Computed values

Q: What does r2SCAN give for Nb3W2Mo in Cmmm, #65?
A: The width of the photon-energy range with hyperbolic dispersion is 0.00 eV and the mean ε2 over 800–2500 nm (interband only, no Drude term) is 29.

Task: estimate the r2SCAN result for Ca2MgPt3Al4 in P-4m2, #115.
Answer: width of the photon-energy range with hyperbolic dispersion 0.00 eV and mean ε2 over 800–2500 nm (interband only, no Drude term) 42

Q: What does r2SCAN give for Rh2CuAl4 in P4/mmm, #123?
A: The width of the photon-energy range with hyperbolic dispersion is 0.00 eV and the mean ε2 over 800–2500 nm (interband only, no Drude term) is 27.

Task: estimate the r2SCAN result for LaZrZn2 in P4/mmm, #123.
Answer: width of the photon-energy range with hyperbolic dispersion 0.00 eV and mean ε2 over 800–2500 nm (interband only, no Drude term) 33

Task: estimate the r2SCAN result for Mg7Ga4 in P-6m2, #187.
Answer: width of the photon-energy range with hyperbolic dispersion 0.19 eV and mean ε2 over 800–2500 nm (interband only, no Drude term) 33

Q: What does r2SCAN give for Rh5Ir in P4/mmm, #123?
A: The width of the photon-energy range with hyperbolic dispersion is 0.00 eV and the mean ε2 over 800–2500 nm (interband only, no Drude term) is 61.

Q: What does r2SCAN give for Y3Ru2Au in P4/mmm, #123?
A: The width of the photon-energy range with hyperbolic dispersion is 0.00 eV and the mean ε2 over 800–2500 nm (interband only, no Drude term) is 35.

Q: What does r2SCAN give for Ti3Nb4Mo2 in C2/m, #12?
A: The width of the photon-energy range with hyperbolic dispersion is 0.00 eV and the mean ε2 over 800–2500 nm (interband only, no Drude term) is 66.

Q: What does r2SCAN give for Sc4AsS2 in Cmcm, #63?
A: The width of the photon-energy range with hyperbolic dispersion is 0.00 eV and the mean ε2 over 800–2500 nm (interband only, no Drude term) is 31.

Q: What does r2SCAN give for SrCa5Mg4 in P4/mmm, #123?
A: The width of the photon-energy range with hyperbolic dispersion is 0.00 eV and the mean ε2 over 800–2500 nm (interband only, no Drude term) is 13.

Q: What does r2SCAN give for BaAu2GaAl in I-4m2?
A: The width of the photon-energy range with hyperbolic dispersion is 0.00 eV and the mean ε2 over 800–2500 nm (interband only, no Drude term) is 19.

Q: What does r2SCAN give for ScMg3Ag4 in P4/mmm, #123?
A: The width of the photon-energy range with hyperbolic dispersion is 0.00 eV and the mean ε2 over 800–2500 nm (interband only, no Drude term) is 34.